{"compound": "orthorhombic Ge2Si2TaTi", "space_group": "#22", "method": "r²SCAN", "lattice constant a [Å]": 4.885, "lattice constant b [Å]": 8.483, "lattice constant c [Å]": 8.719, "density [g/cm³]": 7.909, "mean distance to the nearest neighbour [Å]": 2.581}
{"compound": "YFe3", "space_group": "R-3m", "experimental value": "a = 5.133, c = 24.6 Å (PuNi3 type)", "method": "r²SCAN", "lattice constant a [Å]": 5.193, "lattice constant c [Å]": 24.36, "density [g/cm³]": 6.736, "mean distance to the nearest neighbour [Å]": 2.602, "shortest distance from Y to its first shell of neighbours [Å]": 2.998, "longest distance from Y to its first shell of neighbours [Å]": 3.463}
{"compound": "L12 Ni3Pd", "method": "GGA-PBEsol", "lattice constant a [Å]": 3.587, "density [g/cm³]": 10.16, "mean distance to the nearest neighbour [Å]": 2.536}
{"compound": "Zr2VRu3Si3", "space_group": "Amm2", "system": "-1.5% uniaxial strain along [100]", "method": "GGA-PBEsol", "lattice constant a [Å]": 3.583, "lattice constant b [Å]": 11.15, "lattice constant c [Å]": 6.649, "density [g/cm³]": 7.761, "mean distance to the nearest neighbour [Å]": 2.501, "shortest distance from Zr to its first shell of neighbours [Å]": 2.725}
{"compound": "tetragonal AsIn4P2Sb", "space_group": "#115", "system": "biaxial ε∥ = -1.5%, (001) plane", "method": "GGA-PBEsol", "lattice constant a [Å]": 4.244, "lattice constant c [Å]": 12.38, "density [g/cm³]": 5.345, "mean distance to the nearest neighbour [Å]": 2.597, "shortest distance from As to its first shell of neighbours [Å]": 2.623, "longest distance from As to its first shell of neighbours [Å]": 2.623}
{"compound": "Ru2Ir5Co5", "space_group": "P3m1", "method": "GGA-PBEsol", "lattice constant a [Å]": 2.657, "lattice constant c [Å]": 24.72, "density [g/cm³]": 16.02, "mean distance to the nearest neighbour [Å]": 2.526, "shortest distance from Co to its first shell of neighbours [Å]": 2.427, "longest distance from Co to its first shell of neighbours [Å]": 2.657}
{"compound": "shcherbinaite (vanadia)", "experimental value": "a = 11.51, c = 4.37 Å (single crystal, on the paper's own axes), density = 3.357 g/cm³ (rhombic, 291 K)", "method": "GGA-PBEsol", "lattice constant a [Å]": 3.543, "lattice constant b [Å]": 11.59, "lattice constant c [Å]": 4.260, "density [g/cm³]": 3.453, "mean distance to the nearest neighbour [Å]": 1.696}
{"compound": "trigonal MoS8Ta2W", "space_group": "#156", "system": "biaxial ε∥ = -1.5%, (0001) plane", "method": "PBE+D3(BJ)", "lattice constant a [Å]": 3.179, "lattice constant c [Å]": 24.13, "density [g/cm³]": 7.062, "mean distance to the nearest neighbour [Å]": 2.424, "shortest distance from S to its first shell of neighbours [Å]": 2.404, "longest distance from S to its first shell of neighbours [Å]": 2.442}